Formula; Case; Theory; Remark; Average initial-state aluminum 2p core-level binding energy shift with respect to the mean line position within the amorphous Al2O3 [eV]; Initial-state Al 2p XPS shift (minimum, referenced to the average peak position inside the amorphous Al2O3 film) [eV]; Highest initial-state Al 2p binding energy shift with respect to the average inside the a-Al2O3 [eV]
amorphous Al2O3 on monolayer WSe2; model's 29 Al atoms bonded to four O in the amorphous Al2O3 in a stack; PBEsol on HSE06+D3(BJ) geometries; "atoms' shifts narrowly missed their lab check; one small model of the interface; the frozen core made Al's shifts 12% off in test molecules"; -0.08; -1.10; 0.65
Si(001) with an overlayer of Al2O3; model's 27 Al atoms bonded to four O in the amorphous Al2O3 in a stack; PBEsol on HSE06 geometries; "atoms' shifts narrowly missed their lab check; one small model of the interface; the frozen core made Al's shifts 12% off in test molecules"; -0.12; -0.88; 0.83